We ran HSE06+D3(BJ) on CH8N4O4Se in P-1 and found that its average electron effective mass is 0.87 m_0. When CaWMnP2 in I-4m2 (+1% uniaxial strain along [100]) is calculated with MVS, the computed bandgap energy is 0.00 eV. We ran TPSSh on C10H6Se2 in P-1 and found that its computed bandgap energy is 3.02 eV. When TiRuAl5 in P4/mmm, #123 ((001)-plane biaxial strain: -3%) is calculated with hybrid DFT (HSE06), the computed bandgap energy is 0.00 eV.